PBEsol predicts that a 5-atom Rh cluster on θ-TaN(0001), with a full layer of NH in the places of the next N (unreacted with the surface) (remark: the same calculation in r2SCAN+rVV10 missed its lab check; a lower flat form between the capping groups may have been missed; an idealized termination) has an energy of the heaped or upright form less the flat-lying form of -2.87 eV. HSE06 on r²SCAN geometries gives Fd-3m Si_(1−x)In_x with x = 1.56% (7.7×10²⁰ substitutional In atoms per cm³) (periodic charge-neutral doping, pristine r2SCAN lattice constants, SOC not included) (remark: this method missed its lab check) an optical effective mass of the holes of 0.381 m_e and a unscreened plasma energy of 1.67 eV. r²SCAN on HSE06 geometries gives interstitial W in diamond cubic Si (Fd-3m) (charge +1, spin 1/2, about C3v symmetry, nucleus: Si with 4 Si at 2.36 to 2.47 Å and 1 W at 2.73 Å, 2.73 Å from the atom with the most spin, mean of 3 alike) (remark: sensitive to the k-mesh; the isotropic part lacks core polarization) an isotropic ²⁹Si hyperfine coupling a of -14.6 MHz and an axial ²⁹Si hyperfine coupling b (A∥ = a + 2b) of -9.01 MHz. HSE06 gives V_O with added H near the a-HfO2/a-In3GaZn2O8 interface (depth in a-HfO2 = 0.8 Å, relative to interface 1) (remark: one site in one model; the defect moves or rebonds away from this site; a lower structure may be missing; the passivant doesn't stay bonded at the defect; not checked against measurements) a binding energy (positive if bound) relative to a free H atom (Fermi level at the VBM of amorphous In3GaZn2O8) of 4.48 eV, a binding energy (positive if bound) relative to a free H atom (Fermi level at mid-gap of amorphous In3GaZn2O8) of 3.35 eV and a binding energy (positive if bound) relative to a free H atom (Fermi level at the CBM of amorphous In3GaZn2O8) of 2.22 eV. ωB97X-D3(BJ) predicts that gaseous MoCl4Br⁺ (singlet, cation of: bromotetrachloromolybdenum) has a zero-point energy of 0.194 eV, a lowest harmonic wavenumber of 20 cm-1 and a highest harmonic wavenumber of 468 cm-1. scalar-relativistic r²SCAN gives the As–Mo pair (neutral atoms, isolated) (lowest state found, E_int/Vnn, with Vnn the nuclear repulsion energy) (remark: not checked against measurements) a screening function (0.7 Å apart) of 0.0226, a screening function (0.8 Å apart) of 0.0157, a screening function (0.9 Å apart) of 0.0112, a screening function (1 Å apart) of 0.00805, a screening function (1.1 Å apart) of 0.00574 and a screening function (1.2 Å apart) of 0.00409. ωB97X-D3(BJ) predicts that the gas-phase oxidative addition Pt(CH3)2(cod) + CH3OH → PtH(CH3O)(CH3)2(cod) (cod: 1,5-cyclooctadiene) has a Hirshfeld charge on the Pt in the first reactant of 0.36 e, a O-H distance (reacting bond in the second reactant) of 0.96 Å, a O-H Mayer bond order (reacting bond in the second reactant) of 0.98 and a Hirshfeld charge on the O in the second reactant of -0.26 e. ωB97X-D3(BJ) gives gaseous TiF2⁺ (doublet, cation of: titanium difluoride) a harmonic wavenumber (mode 1 of 3 in ascending order) of 162 cm-1, a harmonic wavenumber (mode 2 of 3 in ascending order) of 798 cm-1 and a harmonic wavenumber (mode 3 of 3 in ascending order) of 862 cm-1. RPBE gives Si segregated at the Σ3 (112)[1-10] symmetric tilt grain boundary in fcc Ir (solute coverage of one atom per 0.72 nm²) (remark: only its sign in r2SCAN was checked against measurements) a Rice-Wang change in the work of separation per solute atom (negative if embrittling) (solute left where the cleavage finds it) of -0.48 eV. transition-state theory on rev-vdW-DF2//r²SCAN+rVV10 predicts that the reaction Hf(OtBu)4 → Hf(OtBu)3* + OtBu* (Hf(OtBu)4 = tetrakis(tert-butoxo)hafnium) at a full inhibitor layer of acetylacetone (enol) (bound by Hacac → C5H7O2* + ½ H2; 2.7 per nm²), less one molecule per cell, on bare (111) face of copper (surface cell area 1.48 nm², p = 10 Pa) (remark: not checked against measurements; an unconfirmed saddle; the inhibitors move aside, over an unknown barrier; with estimated vibrations) has a Arrhenius activation energy of the reaction from the adsorbed state (250 °C) of 0.83 eV, a log10 of the rate constant of the reaction from the adsorbed state in s⁻¹ (250 °C) of 4.7 and a log10 of the reaction probability per collision (250 °C) of -8.6. transition-state theory on optB88-vdW//r²SCAN+rVV10 gives the reaction C5H7O2* + NH3 → Hacac + NH2* at a full inhibitor layer of acetylacetone (enol) (bound by Hacac → C5H7O2* + ½ H2; 2.5 per nm²) on bare (0001) face of ruthenium (surface cell area 1.57 nm², p = 10 Pa) (remark: r2SCAN+rVV10 missed its lab check on layers' densities and losses; a higher saddle may lie on the way; the loss may only thin the layer) a log10 of the net rate per site in s⁻¹, ignoring competing reactions (150 °C) of -6.0, a log10 of the net rate per site in s⁻¹, ignoring competing reactions (250 °C) of -4.7, a log10 of the net rate per site in s⁻¹, ignoring competing reactions (350 °C) of -3.7 and a log10 of the net rate per site in s⁻¹, ignoring competing reactions (450 °C) of -3.0. CCSD(T)//ωB97X-D3(BJ) gives the gas-phase electron–GaHBr2 collision process yielding the GaBr2⁺ fragment ion, a neutral H atom and 2 free electrons (remark: not checked against measurements) a thermochemical threshold energy at 0 K of 11.02 eV. PBEsol on HSE06 geometries predicts that N on O's site next to a vacancy of O in monoclinic HfO2 (P21/c) (charge 0, spin 1/2, on the O site with 4 Hf at a mean 2.20 Å and the O site with 3 Hf at a mean 2.08 Å, about C1 symmetry, nucleus: Hf with 5 O at 2.05 to 2.25 Å and 1 N at 2.08 Å, 3.44 Å from the atom with the most spin) has a net spin on the atom (in its Voronoi cell) of 0.167 electrons. r2SCAN gives Ag at the Σ17 (530)[001] symmetric tilt grain boundary in bcc Mo (one solute atom per 0.87 nm²) (remark: not checked against measurements) a free-surface segregation energy from a substitutional site in bulk Mo (negative if bound) (solute at its most stable site on either fracture surface) of -2.61 eV. HSE06-D3//r²SCAN+rVV10 predicts that CH4 adsorbed on fluorinated β-Ga2O3(010), with 2.9 terminal F and 8.7 bridging F per nm² (coverage 0.73 per nm², intact) (remark: not checked against measurements; the surface is metastable, as it has a lower form) has an adsorption energy (negative if bound) of -0.22 eV. r²SCAN+rVV10 on rev-vdW-DF2 geometries predicts that an ordered monolayer of the thiol C12H26S (R-SH → RS* + ½ H2, R = dodecyl) on bare W(110) (4.72 molecules per nm², 1 per cell) (remark: not checked against measurements) has a reaction energy per molecule (from the uncoated surface and the gas, negative if favourable) of -3.54 eV and a work function of the uncoated surface of 5.02 eV.